Calculated properties

[QSGW] magnesium cyanamide (MgCN2) (P63/mmc), +4.5% shear strain between [1-100] and [0001]: computed band-gap energy = 7.1 eV
[DFT-HSE06] KS3Sn (P-1), -3% biaxial strain in the (001) plane: computed band-gap energy = 2.4 eV
[DFT-PBEsol] Co2InGe2 (P-3m1): computed band-gap energy = 0.0 eV
[rMGGAC] NiAs-type barium oxide, started as P63/mmc: computed band-gap energy = 3.0 eV; vs measured: BaO (rocksalt, Fm-3m): band gap = 4.0 eV
[DFT-HSE06] Al2AsBi3Ga2 (P3m1), on the lattice of Ga2Al2AsSb3: computed band-gap energy = 0.0 eV
[DFT-HSE06] AgC2Hf4S (P-6m2): computed band-gap energy = 0.0 eV
[v2-sregTM] CoGdSi3 (Fmm2): computed band-gap energy = 0.0 eV
[DFT-HSE06] AlIrRuZr (F-43m): computed band-gap energy = 0.7 eV
[DFT-HSE06] Al2Ga3Sb6Tl (P3m1): computed band-gap energy = 0.2 eV
[DFT-PBEsol] O8ScV2Y (I-4): computed band-gap energy = 2.5 eV
[DFT-HSE06] beryllium (Be) (P63/mmc), +5.4% shear strain between [0001] and [11-20]: computed band-gap energy = 0.0 eV; vs measured: unstrained Be (P63/mmc): band gap = 0 eV (a metal, no gap)
[DFT-PBEsol] Ga2Ni4TiY (P-6m2), on the lattice of YScNi4Ga2: computed band-gap energy = 0.0 eV
[DFT-HSE06] InLiNbRh (F-43m): computed band-gap energy = 1.1 eV
[DFT-HSE06] Cr3FeMo2 (R-3m), +1.5% uniaxial strain along [11-20]: computed band-gap energy = 0.0 eV
[DFT-HSE06] alpha-VIr (Cmmm), -1% uniaxial strain along [100]: computed band-gap energy = 0.0 eV
[DFT-r2SCAN] Au4Hf (I4/m), +0.5% uniaxial strain along [001]: computed band-gap energy = 0.0 eV
[DFT-PBEsol] F6KNaTi (P312): computed band-gap energy = 5.2 eV
[GW (G₀W₀@r²SCAN)] KMgNaTe2 (I-4m2): computed band-gap energy = 3.2 eV
[HSE12s] Al3Ru6TaZr2 (Cmmm), on the lattice of Zr2TaRu6In3: computed band-gap energy = 0.0 eV
[DFT-HSE06] Li2InGaSe4 (I-4), +2% uniaxial strain along [001]: computed band-gap energy = 2.8 eV
[rVV10] PtS2SnTe2 (P3m1), +1% biaxial strain in the (0001) plane (remark: doubtful: it relaxed to a cell whose proportions differ from the given one's by over 8%): computed band-gap energy = 0.0 eV
[DFT-HSE06] Al2As3Ga2Sb (Cmm2), +2% uniaxial strain along [010]: computed band-gap energy = 1.0 eV
[DFT-PBEsol] Al3Ni5 (Cmmm): computed band-gap energy = 0.0 eV
[HISS] Ba3Mn2O5 (Immm) (remark: not the ground state): computed band-gap energy = 0.0 eV